Computed values

r2SCAN+rVV10 predicts that the band of the Si-H stretch of SiH bonded to two Cl and Ge (one mode per cell) at the reacting site after the step SiH2Cl2(g) → SiHCl2* + H* (at two bonded surface atoms (bare Ge and bare Ge)) on otherwise H-covered Si(110) (1.3 nm² cell) (remark: not checked against measurements; this method's intensities are noisy on Si and Ge, and weak ones by twofold or more; the product may have lower forms) has an infrared intensity (per cell, field normal to the surface) of 0.1 km/mol.

r2SCAN+rVV10 predicts that the band of the bend of OH bonded to Si (mixed with the motion of the slab's own bonds; Si-O stretch of OH bonded to Si; 2 modes per cell) at the reacting site before the step O-H* + Hf(MeCp)2Me(OMe) → O-Hf(MeCp)2(OMe)* + CH4 on α-cristobalite SiO2(101) surface with 4.9 single silanol groups per nm² (A_cell = 1.6 nm²) (remark: not checked against measurements) has an infrared intensity (per cell, field normal to the surface) of 2.3 km/mol.